Simulation summary

At the PBE+D3(BJ) level, the (0001) face of β-Si3N4 (4.4-Å-thick slab) shows a VBM depth below vacuum of 5.77 eV.